First-principles data

At the HSE06 on r²SCAN geometries level, a Ga atom (neighbours O at 1.79, 1.85 and 1.87 Å; H at 1.64 Å; nearest metal Zn at 3.01 Å; 1.64 Å from the defect) at an O vacancy holding one H (charge 0; as H on metal; the missing O was bonded to 2 Ga and 1 Zn; nearest metals Ga at 1.7 Å, Ga at 1.9 Å, Zn at 2.3 Å, Zn at 3.0 Å and Zn at 3.3 Å) in amorphous Ga-Zn oxide (Ga:Zn = 1:1) (remark: a learned potential made the glass; it may ionize in a larger cell; this form is never the stable one in HSE06) shows a local s spin magnetization inside the PAW sphere of 0.035 electrons, a p-orbital spin population in the atom's PAW sphere of 0.049 electrons and a d component of the site-projected spin magnetisation (PAW sphere) of 0.006 electrons. According to DFT-r2SCAN, bcc W Σ9(114)[1$\bar{1}$0] STGB (interstitial O at the boundary) (GB area per O atom 0.21 nm², pulled perpendicular to the GB at 0 K with Poisson contraction suppressed, GBs spaced 13 Å apart in a 34-site bicrystal of minimum transverse size 4.5 Å, strain referred to the length L$_{0}$ of the pure bicrystal) (remark: not fully relaxed) has a largest interstitial hole radius at 21% strain, measured to the nearest atom centre of 2.9 angstrom and a maximum relative lateral slip of neighbor atoms at 21% strain of 2.6 angstrom.